Calculated properties

compound & space group & system & theory & remark & result \\
\hline
Pb$_6$SeTe$_5$ & P-3m1 & uniaxial strain ε = +1% along [11-20] & SevenNet-l3i5 (machine-learned potential) & - & volume 35 Å³/atom \\
MnTaN2 & P-6m2 & - & PET-OMat-S (machine-learned potential) & not the ground state & energy of formation -0.6 eV/atom \\
CaHfNi2C2 & P-4m2 & -3% biaxial strain in the (001) plane & AM05 & - & volume 13 Å³/atom \\
YSc$_2$InN$_4$ & I4/mmm & [110]–[001] shear strain: +4.5% & r2SCAN+rVV10 & - & mean electron mass 0.35 m_e \\